We ran DD-r2SCAN + one-dimensional multiphonon theory with HSE06 coupling on Co on a lattice site (Co(C)) in cubic diamond (carbon) (net magnetization 2 μB (q = -1), 3 μB (q = -2)) (remark: other routes probably dominate; such values missed their lab check badly, and real capture can be far faster) and found that its direct multiphonon-emission cross section for conduction-band electron capture at 300 K, q = -1 is 5.9e-23 cm².

When interstitial C next to interstitial C in 4H-SiC (P63mc) (net spin 1 μB at charge +1 and 0 μB at charge 0) is calculated with r2SCAN + one-dimensional multiphonon theory with HSE06 coupling (remark: other routes probably dominate; such values missed their lab check badly, and real capture can be far faster), the direct multiphonon-emission cross section for conduction-band electron capture at 300 K, q = +1 is 2e-21 cm².